First-principles data

DFT (r2SCAN) run on Ta2V3Ge [R-3m] finished: electron occupation of the 4p subshell per germanium atom = 3.1, mean energy of the filled germanium 4p states measured from the Fermi level = -3.87 eV
DFT (r2SCAN) run on La5Rh2Sb [I4/mcm] finished: electron occupation of the 5d subshell per lanthanum atom = 2.1, mean energy of the filled lanthanum 5d states measured from the Fermi level = -1.92 eV, electron occupation of the 4f subshell per lanthanum atom = 0.2, mean energy of the filled lanthanum 4f states measured from the Fermi level = -1.72 eV, electron occupation of the 4d subshell per rhodium atom = 8.3, mean energy of the filled rhodium 4d states measured from the Fermi level = -2.53 eV
r²SCAN+rVV10 run on lanthanum ruthenium platinum chloride (La6Ru2PtCl3) [C2/m, monoclinic] finished: electron occupation of the 5d subshell per lanthanum atom = 2.0, mean energy of the filled lanthanum 5d states measured from the Fermi level = -2.07 eV, electron occupation of the 4f subshell per lanthanum atom = 0.2, mean energy of the filled lanthanum 4f states measured from the Fermi level = -2.02 eV, electron occupation of the 4d subshell per ruthenium atom = 7.4, mean energy of the filled ruthenium 4d states measured from the Fermi level = -1.91 eV
DFT (r2SCAN) run on intermetallic Pd5PtGa2 [Pbam, orthorhombic] finished: electron occupation of the 4d subshell per palladium atom = 9.3, mean energy of the filled palladium 4d states measured from the Fermi level = -2.77 eV, electron occupation of the 5d subshell per platinum atom = 9.0, mean energy of the filled platinum 5d states measured from the Fermi level = -3.04 eV, electron occupation of the 4s subshell per gallium atom = 1.2, mean energy of the filled gallium 4s states measured from the Fermi level = -6.51 eV
DFT (r2SCAN) run on magnesium scandium tantalum nitride (MgScTa2N4) [P2/m, monoclinic] finished: electron occupation of the 3d subshell per scandium atom = 1.6, mean energy of the filled scandium 3d states measured from the Fermi level = -4.49 eV, electron occupation of the 5d subshell per tantalum atom = 3.1, mean energy of the filled tantalum 5d states measured from the Fermi level = -4.73 eV, electron occupation of the 2p subshell per nitrogen atom = 4.3, mean energy of the filled nitrogen 2p states measured from the Fermi level = -5.41 eV
r²SCAN+rVV10 run on potassium cerium sulfide (K2CeS3) [C2/m, monoclinic] finished: electron occupation of the 3p subshell per potassium atom = 6.0, centre of gravity of the occupied K 3p states with respect to the top of the valence band = -12.29 eV, electron occupation of the 5d subshell per cerium atom = 2.1, electron occupation of the 4f subshell per cerium atom = 1.0, centre of gravity of the occupied Ce 4f states with respect to the top of the valence band = -0.35 eV, electron occupation of the 3p subshell per sulfur atom = 4.8
DFT (r2SCAN) run on zinc bismuth phosphide (ZnBiP14) [Pnma, orthorhombic] finished: electron occupation of the 3d subshell per zinc atom = 10, mean energy of the filled zinc 3d states measured from the Fermi level = -8.41 eV, electron occupation of the 6s subshell per bismuth atom = 1.9, mean energy of the filled bismuth 6s states measured from the Fermi level = -11.76 eV, electron occupation of the 6p subshell per bismuth atom = 2.7, mean energy of the filled bismuth 6p states measured from the Fermi level = -4.24 eV
DFT (r2SCAN) run on yttrium rhodium hydride (YRhH3) [Cmcm, orthorhombic] finished: electron occupation of the 4d subshell per yttrium atom = 2.0, mean energy of the filled yttrium 4d states measured from the Fermi level = -4.01 eV, electron occupation of the 4d subshell per rhodium atom = 8.3, mean energy of the filled rhodium 4d states measured from the Fermi level = -3.25 eV, electron occupation of the 1s subshell per hydrogen atom = 1.1, mean energy of the filled hydrogen 1s states measured from the Fermi level = -6.19 eV
DFT (r2SCAN) run on intermetallic Y8RuAu2 [C2/m, monoclinic] finished: electron occupation of the 4d subshell per yttrium atom = 2.1, mean energy of the filled yttrium 4d states measured from the Fermi level = -1.40 eV, electron occupation of the 4d subshell per ruthenium atom = 7.5, mean energy of the filled ruthenium 4d states measured from the Fermi level = -1.91 eV, electron occupation of the 5d subshell per gold atom = 9.5, mean energy of the filled gold 5d states measured from the Fermi level = -5.00 eV
DFT (r2SCAN) run on sodium terbium tungsten oxide (Na5TbW4O16) [I41/a, tetragonal] finished: electron occupation of the 5d subshell per terbium atom = 1.1, centre of gravity of the occupied Tb 5d states with respect to the top of the valence band = -2.89 eV, electron occupation of the 5d subshell per tungsten atom = 3.2, centre of gravity of the occupied W 5d states with respect to the top of the valence band = -3.47 eV, electron occupation of the 2p subshell per oxygen atom = 4.9, centre of gravity of the occupied O 2p states with respect to the top of the valence band = -1.87 eV
DFT (r2SCAN) run on La3AgGa3 [C2/m] finished: electron occupation of the 5d subshell per lanthanum atom = 2.0, mean energy of the filled lanthanum 5d states measured from the Fermi level = -1.69 eV, electron occupation of the 4f subshell per lanthanum atom = 0.1, mean energy of the filled lanthanum 4f states measured from the Fermi level = -1.11 eV, electron occupation of the 4d subshell per silver atom = 9.7, mean energy of the filled silver 4d states measured from the Fermi level = -5.10 eV
DFT (r2SCAN) run on La2Pt4Ge3P [P-4m2, tetragonal] finished: electron occupation of the 4s subshell per germanium atom = 1.4, mean energy of the filled germanium 4s states measured from the Fermi level = -9.21 eV, electron occupation of the 4p subshell per germanium atom = 2.8, mean energy of the filled germanium 4p states measured from the Fermi level = -3.78 eV, electron occupation of the 3p subshell per phosphorus atom = 3.5, mean energy of the filled phosphorus 3p states measured from the Fermi level = -4.65 eV
DFT (r2SCAN) run on strontium silver indium germanide (Sr2Ag3InGe4) [P-4m2, tetragonal] finished: electron occupation of the 4s subshell per germanium atom = 1.6, mean energy of the filled germanium 4s states measured from the Fermi level = -8.33 eV, electron occupation of the 4p subshell per germanium atom = 3.3, mean energy of the filled germanium 4p states measured from the Fermi level = -2.67 eV
r²SCAN+rVV10 run on La8IrSe4S3 [R-3m, rhombohedral] finished: electron occupation of the 5d subshell per lanthanum atom = 2.1, electron occupation of the 4f subshell per lanthanum atom = 0.2, mean energy of the filled lanthanum 4f states measured from the Fermi level = -2.54 eV, electron occupation of the 5d subshell per iridium atom = 7.9, mean energy of the filled iridium 5d states measured from the Fermi level = -2.74 eV, electron occupation of the 4p subshell per selenium atom = 4.5
DFT (r2SCAN) run on intermetallic MnPt6Sn [P4/mmm, tetragonal] finished: electron occupation of the 3d subshell per manganese atom = 5.5, mean energy of the filled manganese 3d states measured from the Fermi level = -2.82 eV, electron occupation of the 5d subshell per platinum atom = 9.0, mean energy of the filled platinum 5d states measured from the Fermi level = -3.38 eV, electron occupation of the 5s subshell per tin atom = 1.4, mean energy of the filled tin 5s states measured from the Fermi level = -8.08 eV
DFT (r2SCAN) run on lanthanum manganese copper nitride (La2MnCuN) [P4/mmm, tetragonal] finished: electron occupation of the 5d subshell per lanthanum atom = 2.2, mean energy of the filled lanthanum 5d states measured from the Fermi level = -1.99 eV, electron occupation of the 4f subshell per lanthanum atom = 0.2, mean energy of the filled lanthanum 4f states measured from the Fermi level = -1.93 eV, electron occupation of the 3d subshell per manganese atom = 5.4, mean energy of the filled manganese 3d states measured from the Fermi level = -2.90 eV